First-principles data

Formula & Symmetry & System & Functional & Remark & Result \\
\hline
Nb5 Ni1 Pt1 Ti1 & #25 & -1.5% (100) biaxial strain & MACE-MPA-0 (machine-learned potential) & - & ΔE vs. the undeformed cell 9.129 meV per atom; average of the two in-plane principal stresses (tension taken as positive) -5.981 GPa \\
Pb3 S1 Se4 Sn2 & #160 & -3% (0001) biaxial strain & GGA-PBEsol & - & ΔE vs. the undeformed cell 12.15 meV per atom; average of the two in-plane principal stresses (tension taken as positive) -2.360 GPa \\
Cu2 O3 Sr1 & #65 & [001] axis strained by +3%, remaining dimensions unchanged & MACE-MPA-0 (machine-learned potential) & - & ΔE vs. the undeformed cell 3.511 meV per atom; tension-positive uniaxial stress 2.588 GPa \\
Ca2Ti2SnO8 & C2/m & -1.5% uniaxial strain along [001] & r2SCAN+D3(BJ)-ATM & - & ΔE vs. the undeformed cell 1.779 meV per atom; tension-positive uniaxial stress -2.935 GPa \\
Mo2WPt6Cu3 & Cmmm & -2% biaxial strain in the (001) plane & PET-OMat-S (machine-learned potential) & - & ΔE vs. the undeformed cell 12.16 meV per atom; average of the two in-plane principal stresses (tension taken as positive) -6.819 GPa \\
Au1 Ga4 Pt3 Sr2 & #115 & +2% biaxial strain parallel to (001), zero out-of-plane strain & MACE-MPA-0 (machine-learned potential) & - & ΔE vs. the undeformed cell 7.609 meV per atom; average of the two in-plane principal stresses (tension taken as positive) 2.826 GPa \\
hcp Cu & - & +4.5% biaxial strain parallel to (0001), zero out-of-plane strain & GFN1-xTB (tight binding) & - & ΔE vs. the undeformed cell 25.43 meV per atom; average of the two in-plane principal stresses (tension taken as positive) 5.545 GPa \\
Ba5 S6 Sn1 & #12 & -3% (100) biaxial strain & HSE & doubtful: two programs disagree under PBEsol & ΔE vs. the undeformed cell 13.68 meV per atom \\
BaCu2S2 & I4/mmm & +1.5% uniaxial strain along [110] & GGA-PBEsol & - & ΔE vs. the undeformed cell 0.863 meV per atom; tension-positive uniaxial stress 1.033 GPa \\
C3 Ge1 Si3 Sn1 & #156 & under uniaxial strain of -2% in the [0001] direction & r²SCAN & doubtful & ΔE vs. the undeformed cell 6.131 meV per atom \\
Al5 As1 Ga1 P5 & #25 & sheared by +2.25% between the [001] and [010] axes & GFN1-xTB (tight binding) & - & ΔE vs. the undeformed cell 1.579 meV per atom; shear component of the stress tensor 1.045 GPa \\
Ge4 La3 Pd2 & #12 & under uniaxial strain of +0.5% in the [010] direction & MACE-MPA-0 (machine-learned potential) & - & ΔE vs. the undeformed cell 0.151 meV per atom; tension-positive uniaxial stress 0.419 GPa \\
Nb5 Ru1 & #123 & +2% biaxial strain parallel to (001), zero out-of-plane strain & MACE-MPA-0 (machine-learned potential) & - & ΔE vs. the undeformed cell 19.80 meV per atom; average of the two in-plane principal stresses (tension taken as positive) 8.627 GPa \\
Pb3 Se3 Sn1 Te1 & #38 & -2% (001) biaxial strain & r²SCAN & - & ΔE vs. the undeformed cell 7.681 meV per atom; average of the two in-plane principal stresses (tension taken as positive) -2.046 GPa \\
Mo3 S4 Te2 & #156 & -3% biaxial strain parallel to (0001), zero out-of-plane strain & PET-OMat-S+D3(BJ) (machine-learned potential) & - & ΔE vs. the undeformed cell 26.63 meV per atom; average of the two in-plane principal stresses (tension taken as positive) -6.822 GPa \\
ScInSi2O7 & Imma & -2% biaxial strain in the (001) plane & PET-MAD-S 1.6 (machine-learned potential) & - & ΔE vs. the undeformed cell 13.30 meV per atom; average of the two in-plane principal stresses (tension taken as positive) -11.78 GPa \\
Co4 Cu1 Ta1 & #216 & +3% (001) biaxial strain & PET-OMat-S (machine-learned potential) & - & ΔE vs. the undeformed cell 16.64 meV per atom; average of the two in-plane principal stresses (tension taken as positive) 7.096 GPa \\
I1 K1 Ni1 O6 & #149 & [0001] axis strained by +2.4%, remaining dimensions unchanged & LDA & - & ΔE vs. the undeformed cell 1.264 meV per atom; tension-positive uniaxial stress 1.371 GPa \\
Al2 Ga2 In2 Se1 Te5 & #8 & under uniaxial strain of +1.5% in the [010] direction & rev-vdW-DF2 & - & ΔE vs. the undeformed cell 1.101 meV per atom; tension-positive uniaxial stress 0.770 GPa \\
La1 O6 Rh2 & #162 & +2.4% biaxial strain parallel to (10-10), zero out-of-plane strain & MACE-MPA-0 (machine-learned potential) & - & ΔE vs. the undeformed cell 13.28 meV per atom; average of the two in-plane principal stresses (tension taken as positive) 6.100 GPa \\
Au1 In2 & #62 & -2% (001) biaxial strain & GGA-PBEsol & doubtful & ΔE vs. the undeformed cell 6.159 meV per atom \\
Cd1 Pb5 Se1 Te5 & #156 & -2.4% biaxial strain parallel to (0001), zero out-of-plane strain & HSE & doubtful: two programs disagree under PBEsol & ΔE vs. the undeformed cell 12.34 meV per atom \\
Cd1 Ge1 Mg2 S4 & #8 & +3% biaxial strain parallel to (001), zero out-of-plane strain & r2SCAN+rVV10 & - & ΔE vs. the undeformed cell 17.32 meV per atom; average of the two in-plane principal stresses (tension taken as positive) 4.607 GPa \\
As2 Ga1 In5 Sb4 & #8 & +1% biaxial strain parallel to (010), zero out-of-plane strain & r²SCAN & - & ΔE vs. the undeformed cell 2.170 meV per atom; average of the two in-plane principal stresses (tension taken as positive) 1.116 GPa \\